Calculated properties

tetragonal ZrNi4As2 in P4_2/mnm by PW91 → density of states within about 0.4 eV of the Fermi energy 0.721 states/eV per atom
hexagonal ZnAg3 in P6_3/mmc by DFT-LDA (remark: doubtful) → density of states within about 0.4 eV of the Fermi energy 0.326 states/eV per atom
rhombohedral NiPtF6 in R-3, neutral Pt_Ni, 32-atom supercell by GGA-PBEsol → mean outward displacement of first-shell atoms from the defect site 0.055 Å, largest host-atom relaxation distance 0.131 Å
In2AlAs2Sb in P3m1, (11-20) surface, 6.5 Å film by HSE06 hybrid DFT → ionization energy 5.39 eV
(110) rock-salt KF surface, 3.8 Å slab by GGA-PBEsol → surface energy γ 0.37 J/m2
NiWO4 in P2/c, (001) surface, 7.4 Å film by MACE-MPA-0 (machine-learned potential) → surface energy γ 1.31 J/m2
monoclinic Sn2Si3C4Ge in Cm, N_C (site 4 of 4), 1 of 12 replaced by r2SCAN+SOC → density of states within about 0.4 eV of the Fermi energy 0.147 states/eV per atom
(11-20) rhombohedral Ga4PAs3 surface in R3m, 6.0 Å slab by SevenNet-l3i5 (machine-learned potential) → surface energy γ 0.62 J/m2
(11-20) trigonal AuCoAs2 surface in P-3m1, 3.8 Å slab by r2SCAN meta-GGA → density of states within about 0.2 eV of the Fermi energy 0.499 states/eV per atom
tetragonal K2TaNbO6 in P4/mmm, neutral K_i, 30-atom supercell, referenced to the pure elements by SevenNet-l3i5+D3(BJ) (machine-learned potential) → defect formation energy 3.94 eV
tetragonal NaLiH2 in P4/mmm by PBE+D3(BJ) → mean electronic dielectric constant ε∞ 3.496
tetragonal TaMo4 in I4/m, Hf_Ta, 1 of 5 replaced by MACE-MPA-0 (machine-learned potential) → substitution energy 0.15 eV
B20 CrSi by GGA-PBE → net spin moment 0.21 μ_B/atom
(100) polar orthorhombic ZrO2 surface, 10.6 Å slab by r2SCAN+rVV10 (remark: doubtful: the cells may differ in a second way, such as a distortion that only some of them made, so their differences needn't come from the stated change) → electron affinity 3.66 eV [experiment: ZrO2 (phase not stated): electron affinity 2.5 eV]
tetragonal NaMnSb in P4/nmm by MACE-MPA-0 (machine-learned potential) (remark: not the ground state) → atomic volume 24.1 Å³ per atom
cubic Ba2ZrTiO6 in Fm-3m, N_O, 16.7% N-doped by r2SCAN meta-GGA → total magnetic moment per cell 1 μ_B, largest atomic spin magnetic moment 0.674 μ_B
(001) fcc Ir surface in Fm-3m, 15.3 Å slab by GGA-PBEsol → calculated electronic band gap 0.00 eV [experiment: bulk Ir (fcc, Fm-3m): band gap 0 eV (a metal, no gap)]
rhombohedral B2CSe in R3m, nanosheet, 2 monolayers by rev-vdW-DF2 (remark: doubtful) → electron affinity 3.81 eV
In2AlP2As in Imm2, (100) surface, 8.3 Å film by GGA-PBE (remark: doubtful: the k-points may have missed a band edge, or a crossing of bands) → electron affinity 3.88 eV
altaite (PbTe), (110) face, 4.6 Å slab by PET-OMat-S (machine-learned potential) → surface energy γ 0.15 J/m2
triclinic ScInGeSiO7 in P1 by GGA-PBEsol → ρ_calc 4.594 g/cm3, mean nearest-neighbor separation 1.759 Å, cell length a 4.832 Å, lattice constant b 5.443 Å, c-axis length 5.448 Å, average distance from In to its 6 nearest neighbors 2.184 Å
monoclinic TeSe11 in C2 by PET-OMat-S+D3(BJ) (machine-learned potential) → atomic volume 25.7 Å³ per atom
GaP in R-3m, neutral H interstitial, 28-atom cell, Ga-rich by DFT-LDA (remark: doubtful: it includes the strain energy of another functional's geometry) → defect formation energy 0.85 eV
Ge5Si7 in P3m1 by MACE-MPA-0 (machine-learned potential) → GH 49.30 GPa, Young's modulus (Voigt–Reuss–Hill average) 123.1 GPa, elastic stiffness coefficient c11 147.8 GPa, elastic stiffness coefficient c12 54.42 GPa, elastic stiffness coefficient c13 36.19 GPa, elastic stiffness coefficient c33 185.8 GPa